Relaxed structures from a DFT study of randomly placed Ga atoms on Al sites in Al3Sc (Pm-3m); 5.8 per 100 lattice sites, or 8% of the Al sites

They can include metastable forms, forms that only their symmetry keeps from distorting, and reference structures, such as a clean host or a free molecule. Many lattices were held, and may come from another functional. Learned potentials proposed many of the starting structures, and made any amorphous part.

A periodic cell (144 Al, 12 Ga and 52 Sc atoms), relaxed in PBEsol with the lattice free:
208
Lattice="-0.0007 8.1456 -12.2151 -0.0005 12.2177 8.143 16.2662 -0.0008 0.0003" pbc="T T T"
Al 2.034 8.144 -10.177
Al 6.103 8.137 -10.191
Al 10.165 8.144 -10.178
Al 14.229 8.146 -10.177
Al 4.058 10.185 -10.193
Al 8.141 10.182 -10.195
Al 12.199 10.176 -10.175
Al 16.262 10.183 -10.181
Al 2.041 6.125 -8.132
Al 6.095 6.107 -8.14
Al 10.149 6.113 -8.15
Al 14.245 6.108 -8.148
Sc 0.001 8.148 -8.142
Sc 12.197 8.131 -8.13
Sc 4.079 8.16 -8.143
Sc 8.12 8.157 -8.143
Al 2.035 10.185 -8.145
Ga 6.1 10.182 -8.15
Al 10.164 10.182 -8.146
Al 14.23 10.179 -8.142
Sc -0.001 12.217 -8.146
Sc 4.079 12.206 -8.144
Sc 8.119 12.204 -8.146
Sc 12.2 12.217 -8.146
Al 6.099 14.24 -8.138
Al 2.041 4.074 -6.105
Al 6.089 4.076 -6.104
Al 0.002 6.106 -6.108
Al 4.067 6.099 -6.113
Al 8.127 6.1 -6.103
Ga 12.198 6.109 -6.107
Al 2.036 8.148 -6.108
Al 6.097 8.137 -6.098
Al 10.153 8.15 -6.109
Al 14.243 8.154 -6.106
Al 0.004 10.184 -6.104
Al 4.059 10.187 -6.093
Al 8.136 10.183 -6.099
Al 12.195 10.179 -6.106
Al 2.035 12.22 -6.108
Al 6.097 12.225 -6.096
Al 10.166 12.218 -6.111
Al 14.232 12.211 -6.117
Al 0.01 14.248 -6.12
Al 4.06 14.257 -6.108
Al 8.14 14.255 -6.114
Al 12.186 14.25 -6.126
Al 2.033 16.287 -6.108
Al 6.093 16.289 -6.105
Al 10.169 16.29 -6.116
Ga 14.235 16.288 -6.103
Sc 0.014 4.074 -4.058
Sc 12.2 4.086 -4.085
Al 2.037 6.119 -4.081
Al 6.097 6.114 -4.079
Al 10.15 6.106 -4.065
Al 14.244 6.107 -4.065
Sc 0.001 8.144 -4.072
Sc 4.066 8.147 -4.072
Sc 8.133 8.145 -4.073
Sc 12.198 8.132 -4.084
Al 2.029 10.189 -4.07
Al 6.098 10.184 -4.067
Al 10.173 10.184 -4.07
Al 14.23 10.183 -4.07
Sc 4.065 12.23 -4.06
Sc 8.136 12.219 -4.073
Sc 12.211 12.231 -4.073
Sc 16.253 12.231 -4.071
Al 2.019 14.249 -4.082
Ga 14.231 14.241 -4.051
Al 6.11 14.256 -4.082
Al 10.172 14.257 -4.073
Sc 8.134 16.288 -4.072
Sc 12.224 16.276 -4.083
Sc 16.251 16.275 -4.072
Al 2.03 18.329 -4.079
Al 6.097 18.322 -4.076
Al 10.169 18.32 -4.07
Al 14.233 18.33 -4.061
Sc 4.062 4.071 -4.048
Sc 8.12 4.058 -4.043
Sc 4.053 16.275 -4.044
Al 4.063 2.015 -2.037
Ga 8.151 2.019 -2.038
Al 12.202 2.033 -2.049
Al 16.26 2.024 -2.039
Ga 2.035 4.076 -2.034
Ga 6.079 4.093 -2.037
Al 10.179 4.078 -2.038
Al 14.232 4.07 -2.038
Al 4.063 6.134 -2.035
Al 8.138 6.12 -2.033
Al 12.199 6.112 -2.034
Al 16.26 6.119 -2.033
Al 6.101 8.148 -2.032
Al 10.166 8.145 -2.032
Al 14.227 8.146 -2.037
Al 2.035 8.153 -2.031
Al 4.066 10.183 -2.035
Al 8.135 10.179 -2.036
Al 12.198 10.179 -2.041
Al 16.262 10.182 -2.039
Al 2.021 12.209 -2.038
Al 6.112 12.211 -2.037
Al 10.171 12.218 -2.037
Al 14.227 12.209 -2.023
Ga 4.083 14.238 -2.037
Al 16.263 14.248 -2.025
Al 8.136 14.253 -2.036
Al 12.192 14.256 -2.016
Ga 2.01 16.315 -2.042
Al 6.109 16.3 -2.035
Al 10.174 16.291 -2.04
Al 14.231 16.298 -2.023
Al 4.073 18.338 -2.035
Al 8.132 18.333 -2.04
Al 12.197 18.322 -2.036
Al 16.259 18.335 -2.039
Sc -0.001 0 0
Sc 8.137 0.009 -0.013
Al 2.031 2.028 0.007
Al 6.09 2.028 0.009
Al 10.179 2.035 0.005
Al 14.233 2.037 -0.001
Sc 0.011 4.073 -0.014
Sc 4.064 4.073 -0.024
Sc 8.123 4.057 -0.03
Sc 12.199 4.07 -0.001
Al 2.034 6.12 0.01
Al 6.101 6.107 0.003
Al 10.164 6.108 -0.001
Al 14.23 6.106 -0.001
Sc -0.001 8.145 0
Sc 4.078 8.146 0.015
Sc 8.121 8.146 0.015
Sc 12.198 8.156 0.011
Al 2.037 10.181 -0.001
Al 6.097 10.194 -0.007
Al 10.153 10.179 -0.009
Al 14.241 10.18 -0.006
Sc 0 12.218 -0.001
Sc 4.067 12.231 -0.013
Sc 8.134 12.218 0
Sc 12.197 12.205 0.011
Al 2.023 14.245 0.016
Al 6.11 14.258 0.014
Al 10.169 14.254 0.004
Al 14.23 14.259 0
Sc 0.015 16.293 -0.01
Sc 4.051 16.277 -0.031
Sc 8.133 16.291 -0.002
Sc 12.196 16.305 0.017
Al 2.036 4.073 2.032
Al 6.098 4.076 2.015
Al 10.161 4.074 2.032
Al 14.235 4.075 2.03
Al 0.003 6.108 2.036
Al 4.058 6.092 2.035
Al 8.14 6.088 2.03
Al 12.194 6.113 2.036
Al 2.031 8.144 2.044
Ga 6.098 8.146 2.036
Al 10.157 8.134 2.042
Al 14.241 8.131 2.027
Al 0.013 10.18 2.027
Al 4.056 10.196 2.032
Al 8.138 10.195 2.04
Ga 12.175 10.178 2.02
Al 2.034 12.217 2.037
Al 6.098 12.218 2.035
Al 10.154 12.229 2.039
Al 14.243 12.235 2.025
Al -0.001 14.257 2.039
Al 4.066 14.259 2.034
Al 8.129 14.257 2.042
Al 12.202 14.252 2.038
Al 10.147 16.282 2.043
Al 14.252 16.279 2.037
Al 2.034 6.112 4.072
Al 10.167 6.113 4.069
Al 14.231 6.103 4.062
Sc 4.08 8.144 4.058
Sc 8.118 8.143 4.058
Sc 12.227 8.172 4.07
Sc 16.242 8.156 4.083
Al 2.032 10.175 4.077
Al 6.1 10.191 4.081
Al 10.155 10.176 4.079
Ga 14.248 10.195 4.071
Sc 4.067 12.216 4.073
Sc 8.133 12.227 4.083
Sc 12.213 12.189 4.056
Sc 16.256 12.204 4.073
Al 2.029 14.241 4.06
Al 6.088 14.248 4.058
Al 10.185 14.249 4.065
Al 14.231 14.253 4.073
Al 0.013 10.184 6.121
Al 4.062 10.167 6.114
Al 8.135 10.176 6.108
Al 12.188 10.184 6.116
Al 2.031 12.214 6.105
Al 6.091 12.206 6.109
Al 10.182 12.208 6.102
Al 14.231 12.223 6.115
Sc 4.066 12.215 8.143
Sc 12.2 12.215 8.143

A periodic cell (144 Al, 12 Ga and 52 Sc atoms), relaxed in PBEsol with the lattice free:
208
Lattice="-12.2048 -8.1368 -4.0776 -8.1343 4.078 12.2072 -4.0771 12.2095 -8.1366" pbc="T T T"
Al -14.245 4.075 -10.181
Al -12.215 6.109 -10.18
Al -14.247 -2.015 -8.139
Al -14.247 2.038 -8.145
Sc -16.293 4.062 -8.144
Sc -12.212 4.075 -8.142
Al -14.252 6.095 -8.149
Al -10.185 6.117 -8.145
Sc -8.144 8.14 -8.139
Sc -12.244 8.156 -8.128
Al -6.112 10.177 -8.143
Al -12.218 -2.041 -6.122
Al -14.239 0.005 -6.108
Ga -10.169 0.021 -6.119
Al -16.269 2.037 -6.099
Al -12.222 2.046 -6.107
Al -8.133 2.044 -6.102
Al -18.313 4.083 -6.099
Al -14.247 4.074 -6.108
Al -10.174 4.075 -6.106
Al -16.289 6.104 -6.107
Al -12.204 6.102 -6.109
Al -8.145 6.105 -6.102
Ga -14.25 8.129 -6.089
Al -10.182 8.145 -6.106
Al -6.11 8.136 -6.114
Al -8.156 10.18 -6.116
Al -4.066 10.176 -6.113
Al -6.113 12.222 -6.117
Sc -12.192 -4.056 -4.077
Al -14.237 -2.03 -4.079
Ga -10.167 -2.045 -4.059
Sc -16.277 0.002 -4.074
Sc -12.179 -0.011 -4.088
Sc -8.153 0.002 -4.059
Al -18.312 2.038 -4.074
Al -14.236 2.031 -4.07
Al -10.183 2.046 -4.075
Al -6.103 2.04 -4.079
Sc -16.277 4.071 -4.074
Sc -12.209 4.074 -4.074
Sc -8.142 4.061 -4.06
Sc -4.061 4.068 -4.082
Al -18.311 6.117 -4.076
Al -14.246 6.098 -4.065
Al -10.173 6.115 -4.071
Al -6.108 6.106 -4.071
Sc -12.223 8.146 -4.085
Sc -16.268 8.158 -4.072
Sc -8.129 8.156 -4.072
Sc -4.086 8.154 -4.069
Al -14.237 10.182 -4.073
Al -10.175 10.18 -4.073
Ga -6.108 10.179 -4.069
Sc -8.129 12.203 -4.068
Al -18.311 4.072 -2.05
Al -20.355 6.113 -2.054
Al -18.311 8.138 -2.051
Al -12.207 -6.099 -2.039
Al -14.232 -4.068 -2.038
Al -10.17 -4.085 -2.04
Al -6.106 -4.07 -2.041
Al -16.272 -2.031 -2.043
Al -12.221 -2.033 -2.041
Al -8.128 -2.045 -2.045
Al -14.234 0.006 -2.045
Al -10.178 0.013 -2.042
Ga -6.094 -0.015 -2.042
Al -16.276 2.038 -2.037
Al -12.209 2.035 -2.04
Ga -8.153 2.048 -2.039
Al -4.064 2.045 -2.037
Al -14.243 4.071 -2.035
Al -10.187 4.082 -2.037
Al -6.093 4.083 -2.041
Al -2.037 4.072 -2.035
Al -16.272 6.112 -2.049
Al -12.213 6.111 -2.039
Al -8.141 6.106 -2.04
Al -4.069 6.106 -2.038
Al -14.238 8.138 -2.036
Al -10.178 8.142 -2.044
Al -6.107 8.131 -2.025
Ga -16.297 10.164 -2.035
Al -12.2 10.168 -2.038
Al -8.151 10.177 -2.026
Al -10.177 12.214 -2.038
Al -14.231 -6.093 -0.007
Sc -16.271 -4.062 -0.009
Sc -12.175 -4.051 0.007
Al -14.233 -2.031 -0.001
Ga -10.166 -2.011 -0.018
Al -6.109 -2.045 0.002
Sc -16.272 0.005 -0.007
Sc -12.195 -0.005 -0.005
Sc -8.134 0.005 -0.034
Sc -4.082 0.001 -0.015
Sc 0 -0.002 -0.001
Al -18.311 2.041 -0.005
Al -14.241 2.039 -0.001
Al -10.182 2.036 0.007
Al -6.099 2.042 0.011
Al -2.032 2.04 0
Sc -20.333 4.091 -0.009
Sc -16.288 4.085 -0.004
Sc -12.211 4.074 0
Sc -8.139 4.061 -0.016
Sc -4.071 4.07 0.001
Al -22.375 6.115 -0.008
Ga -18.311 6.115 -0.001
Al -14.249 6.111 -0.003
Al -10.174 6.109 -0.002
Al -6.108 6.105 0.002
Sc -20.335 8.148 -0.02
Sc -16.292 8.147 -0.013
Sc -12.21 8.144 -0.002
Sc -8.142 8.142 -0.002
Al -18.32 10.186 0.012
Al -14.24 10.167 0.009
Al -10.178 10.181 0.002
Sc -12.224 12.213 -0.014
Sc -8.141 12.213 0
Al -10.177 14.248 -0.003
Al -16.268 -6.094 2.027
Al -14.232 -4.064 2.028
Al -16.273 -2.026 2.031
Al -12.213 -2.017 2.043
Al -8.123 -2.012 2.033
Al -18.309 0.011 2.027
Al -14.235 0.011 2.036
Al -10.166 0.014 2.038
Al -6.107 0.005 2.032
Al -16.276 2.039 2.032
Al -12.209 2.034 2.037
Al -8.138 2.035 2.028
Al -4.066 2.035 2.036
Al -20.339 2.058 2.026
Al -22.375 4.083 2.031
Al -18.31 4.073 2.039
Al -14.246 4.075 2.035
Al -10.171 4.074 2.03
Al -6.107 4.073 2.034
Al -20.355 6.118 2.035
Al -16.27 6.116 2.038
Al -12.213 6.112 2.034
Al -8.139 6.106 2.03
Al -14.243 8.145 2.035
Al -10.175 8.146 2.035
Al -6.111 8.144 2.04
Al -18.315 8.159 2.036
Al -16.28 10.184 2.028
Al -12.21 10.18 2.035
Al -8.141 10.178 2.037
Al -14.247 12.214 2.028
Al -10.18 12.216 2.03
Al -12.213 14.246 2.031
Sc -20.355 0.012 4.049
Sc -16.271 -4.05 4.074
Al -18.319 -2.025 4.054
Al -14.237 -2.026 4.05
Sc -16.274 -0.003 4.076
Sc -12.19 -0.006 4.093
Sc -8.146 0.005 4.078
Al -18.307 2.033 4.055
Al -14.24 2.041 4.065
Al -6.098 2.034 4.065
Al -10.172 2.051 4.057
Sc -20.331 4.082 4.074
Sc -16.287 4.081 4.074
Sc -12.207 4.078 4.066
Sc -8.136 4.075 4.069
Al -18.312 6.128 4.058
Al -14.242 6.114 4.071
Al -10.173 6.102 4.061
Al -6.106 6.112 4.069
Sc -12.193 8.148 4.081
Sc -8.153 8.145 4.081
Sc -16.28 8.15 4.066
Al -14.243 10.179 4.063
Al -10.17 10.197 4.063
Sc -12.21 12.217 4.069
Al -18.316 -4.067 6.095
Al -20.346 -2.024 6.096
Ga -16.274 -2.028 6.101
Al -18.321 0.007 6.084
Al -14.239 0.019 6.099
Ga -10.154 0.027 6.102
Al -16.267 2.041 6.094
Al -12.215 2.052 6.101
Al -8.127 2.051 6.101
Al -14.25 4.076 6.107
Al -10.175 4.077 6.106
Al -6.096 4.075 6.104
Al -12.216 6.1 6.103
Al -8.132 6.103 6.103
Al -14.241 8.151 6.102
Ga -10.173 8.152 6.107
Al -12.214 10.194 6.106
Al -18.313 -2.029 8.138
Sc -16.285 0.008 8.119
Sc -12.191 -0.007 8.107
Al -14.243 2.032 8.127
Al -10.173 2.052 8.145
Sc -12.217 4.077 8.147
Sc -8.136 4.075 8.137
Al -10.172 6.103 8.145
Al -12.201 2.024 10.162
Al -10.172 4.078 10.173

A periodic cell (144 Al, 12 Ga and 52 Sc atoms), relaxed in PBEsol with the lattice free:
208
Lattice="-4.0716 12.2052 -0.0002 0 0.0003 -16.2819 -16.2842 -4.0677 0" pbc="T T T"
Al -14.252 2.029 -16.275
Al -10.181 2.036 -16.28
Al -6.115 2.033 -16.276
Al -2.029 2.033 -16.277
Al -18.317 6.11 -16.273
Al -14.251 6.111 -16.271
Al -2.036 6.094 -16.272
Sc -8.141 8.15 -16.268
Al -16.292 -2.028 -14.253
Al -12.205 -2.035 -14.258
Al -14.252 0.011 -14.254
Al -4.071 2.031 -14.25
Al -4.07 6.099 -14.255
Al -18.319 8.128 -14.254
Al -6.088 8.131 -14.252
Ga -8.14 10.176 -14.251
Al -8.145 -2.034 -14.249
Al -10.183 0.002 -14.243
Al -6.114 0.005 -14.248
Al -2.022 0.006 -14.244
Al -16.285 2.032 -14.24
Al -12.216 2.031 -14.242
Al -8.145 2.033 -14.245
Al -18.312 4.072 -14.25
Al -14.257 4.067 -14.249
Al -10.185 4.069 -14.249
Al -6.104 4.07 -14.249
Al -2.032 4.067 -14.243
Al -16.286 6.102 -14.237
Al -12.218 6.099 -14.247
Al -8.142 6.104 -14.249
Al -14.255 8.137 -14.241
Al -10.188 8.129 -14.248
Al -4.068 10.175 -14.241
Sc -16.272 -4.038 -12.197
Ga -14.252 -2.031 -12.246
Al -10.169 -2.033 -12.214
Sc -16.274 -0.014 -12.186
Sc -12.226 -0.026 -12.199
Sc -8.143 -0.001 -12.21
Sc -4.069 -0.013 -12.224
Al -14.241 2.029 -12.218
Al -10.185 2.028 -12.21
Al -6.105 2.032 -12.213
Al -2.046 2.036 -12.217
Sc -16.285 4.056 -12.197
Sc -12.216 4.069 -12.211
Sc -8.144 4.067 -12.214
Sc -4.071 4.069 -12.212
Al -18.318 6.109 -12.214
Al -14.258 6.108 -12.213
Al -10.177 6.104 -12.21
Al -6.109 6.105 -12.213
Al -2.038 6.097 -12.22
Sc -12.212 8.137 -12.211
Sc -4.067 8.135 -12.213
Sc -16.297 8.166 -12.195
Sc -8.139 8.152 -12.229
Al -10.186 10.171 -12.203
Al -6.087 10.178 -12.206
Ga -16.311 -2.025 -10.16
Ga -12.189 -2.031 -10.158
Al -14.24 0.008 -10.165
Al -10.17 0.01 -10.171
Al -6.104 0.001 -10.179
Al -2.048 -0.004 -10.177
Ga -16.292 2.026 -10.177
Al -12.209 2.029 -10.175
Al -8.143 2.037 -10.172
Al -4.073 2.032 -10.177
Al -18.333 4.081 -10.174
Al -14.239 4.075 -10.177
Al -10.171 4.066 -10.171
Al -6.109 4.063 -10.187
Al -2.061 4.07 -10.167
Al -16.285 6.105 -10.176
Al -12.21 6.104 -10.175
Al -8.149 6.108 -10.191
Al -4.068 6.103 -10.187
Al -18.322 8.122 -10.167
Al -14.234 8.127 -10.172
Al -10.171 8.136 -10.174
Al -6.112 8.149 -10.186
Al -12.213 10.168 -10.173
Al -8.143 10.167 -10.176
Al -4.073 10.175 -10.174
Sc -16.286 -4.052 -8.153
Sc -16.274 0.003 -8.151
Sc -16.286 4.055 -8.156
Ga -6.108 6.123 -8.163
Sc -16.286 8.15 -8.154
Al -14.252 -2.038 -8.131
Al -10.165 -2.033 -8.132
Sc -12.225 -0.01 -8.138
Sc -8.138 -0.001 -8.14
Sc -4.071 0 -8.141
Al -14.241 2.042 -8.135
Al -10.174 2.038 -8.141
Al -6.108 2.028 -8.146
Al -2.052 2.045 -8.132
Sc -12.214 4.069 -8.141
Sc -8.114 4.084 -8.129
Sc -4.103 4.083 -8.129
Al -18.322 6.099 -8.136
Al -14.253 6.106 -8.139
Al -10.172 6.09 -8.149
Al -2.048 6.097 -8.132
Sc -12.198 8.136 -8.128
Sc -8.14 8.127 -8.127
Sc -4.082 8.124 -8.14
Al -10.171 10.175 -8.148
Al -6.104 10.171 -8.142
Al -16.293 -2.036 -6.112
Al -12.207 -2.044 -6.106
Al -8.147 -2.026 -6.104
Ga -14.254 0.006 -6.105
Al -10.184 0.003 -6.107
Al -6.104 0.002 -6.104
Al -2.033 -0.001 -6.107
Al -16.297 2.043 -6.111
Al -12.204 2.044 -6.108
Al -8.153 2.026 -6.108
Al -4.063 2.027 -6.103
Al -18.316 4.071 -6.104
Al -14.257 4.072 -6.102
Al -10.176 4.067 -6.105
Ga -6.103 4.056 -6.088
Al -2.037 4.07 -6.11
Al -16.284 6.099 -6.115
Al -12.217 6.09 -6.106
Al -8.144 6.102 -6.097
Al -4.063 6.109 -6.09
Al -18.321 8.135 -6.11
Al -14.248 8.135 -6.109
Ga -10.176 8.141 -6.106
Al -6.103 8.146 -6.093
Al -8.135 10.184 -6.103
Al -4.072 10.172 -6.112
Al -14.249 -2.042 -4.066
Al -10.177 -2.033 -4.07
Sc -16.273 0.001 -4.083
Sc -12.226 0.002 -4.083
Sc -8.142 0 -4.072
Sc -4.07 0.012 -4.059
Sc 0.001 0.001 -4.073
Al -14.252 2.039 -4.072
Al -10.179 2.036 -4.071
Al -6.117 2.025 -4.067
Al -2.026 2.038 -4.077
Sc -12.226 4.068 -4.059
Sc -8.13 4.069 -4.08
Sc -4.083 4.055 -4.068
Al -18.319 6.11 -4.082
Al -14.25 6.114 -4.08
Al -10.177 6.088 -4.061
Al -6.104 6.116 -4.059
Al -2.036 6.09 -4.079
Sc -16.285 8.136 -4.073
Sc -12.2 8.135 -4.084
Sc -8.153 8.137 -4.084
Sc -4.058 8.138 -4.06
Al -10.173 10.181 -4.062
Al -6.108 10.171 -4.07
Sc -16.286 4.069 -4.05
Al -16.285 -2.033 -2.038
Al -12.212 -2.033 -2.039
Al -14.248 -0.002 -2.038
Al -10.18 0 -2.04
Al -6.114 -0.008 -2.032
Al -2.029 -0.005 -2.035
Al -16.284 2.015 -2.037
Al -12.207 2.024 -2.037
Al -8.148 2.034 -2.037
Ga -4.074 2.031 -2.033
Ga -18.316 4.065 -2.037
Ga -14.254 4.075 -2.035
Al -10.178 4.068 -2.038
Al -6.119 4.076 -2.035
Al -2.028 4.074 -2.043
Al -16.285 6.122 -2.037
Al -12.209 6.114 -2.037
Al -8.143 6.108 -2.032
Al -4.077 6.089 -2.036
Al -18.321 8.14 -2.036
Al -14.243 8.14 -2.041
Al -10.173 8.137 -2.037
Al -6.109 8.137 -2.037
Al -12.214 10.168 -2.039
Al -8.138 10.171 -2.035
Al -4.076 10.179 -2.039
Al -14.249 -2.034 0
Al -10.176 -2.033 -0.003
Sc -16.286 0.002 -0.002
Sc -12.214 0.001 -0.001
Sc -8.143 0 0
Sc -4.069 -0.001 0
Sc -0.001 -0.001 0
Sc -16.285 4.069 -0.021
Sc -12.226 4.068 -0.012
Sc -8.143 4.067 0.001
Sc -4.07 4.056 -0.013
Al -10.177 6.101 -0.002
Al -6.105 6.105 -0.002
Sc -16.283 8.136 -0.001
Sc -12.213 8.135 0
Sc -4.057 8.138 -0.013
Al -10.185 10.171 -0.007
Al -6.096 10.17 -0.004
